InGaPAs (P222₁), Sb incorporated on the As sublattice, substituted fraction x = 1/8
functional: DFT (r2SCAN)
lattice constant a: 5.797 Å
lattice constant b: 5.846 Å
lattice constant c: 5.790 Å
mean distance from the doped site to its 4 nearest neighbours: 2.673 Å
change in volume per atom: 1.481 %

D022 niobium trialuminide (I4/mmm), Bi incorporated on the Al sublattice (site 1 of 2), substituted fraction x = 1/27
functional: DFT (r2SCAN)
lattice constant a: 3.864 Å
lattice constant c: 8.629 Å
mean distance from the doped site to its 12 nearest neighbours: 2.913 Å
change in volume per atom: 2.192 %

CaLa₂Ag₆ (P6/mmm)
functional: DFT (r2SCAN)
lattice constant a: 8.255 Å
lattice constant c: 3.731 Å

L12 VRh₃, Nb incorporated on the vanadium sublattice, substituted fraction x = 1/8
functional: DFT (r2SCAN)
lattice constant a: 3.786 Å
mean distance from the doped site to its 12 nearest neighbours: 2.711 Å
change in volume per atom: 0.987 %